Calculated properties

* trigonal CsRb₂At₃ (space group No. 164), +0.5% (0001) biaxial strain: DSH computed smallest valence-to-conduction band gap at the same k-point 5.469 eV
* trigonal AlB₂As₃ (space group No. 156): HSE computed smallest valence-to-conduction band gap at the same k-point 1.655 eV
* hexagonal CsBaCO₃F (space group No. 187), constrained to the CsSrCO₃F lattice: GGA-PBEsol computed smallest valence-to-conduction band gap at the same k-point 4.665 eV
* Ge7Si (space group Cm): HISS+SOC computed smallest valence-to-conduction band gap at the same k-point 1.177 eV
* SrCoO6Br (space group P312): GGA-PBEsol computed smallest valence-to-conduction band gap at the same k-point 0.892 eV
* tetragonal AgAlSiO₄ (space group No. 82): HSE computed smallest valence-to-conduction band gap at the same k-point 4.631 eV
* rhombohedral CsAcSeTe (space group No. 160): HSE computed smallest valence-to-conduction band gap at the same k-point 3.046 eV
* half-Heusler TaIrGe: GGA-PBEsol computed smallest valence-to-conduction band gap at the same k-point 1.610 eV
* tetragonal MgZn₄Se₅ (space group No. 119), -4.5% (001) biaxial strain: r²SCAN computed smallest valence-to-conduction band gap at the same k-point 2.074 eV
* tetragonal CaZrN₂ (space group No. 129): WC computed smallest valence-to-conduction band gap at the same k-point 1.410 eV
* rock-salt SnTe (space group No. 225), uniaxial strain ε = +1% along [110]: HSE computed smallest valence-to-conduction band gap at the same k-point 0.303 eV, energy relative to the unstrained structure 1.938 meV atom⁻¹, uniaxial stress (tension positive) 1.662 GPa; vs lab value: unstrained SnTe (Fm-3m): band gap = 0.18 eV
* rhombohedral Na₃MoO₃F₃ (space group No. 146): PBE0-1/3 computed smallest valence-to-conduction band gap at the same k-point 7.288 eV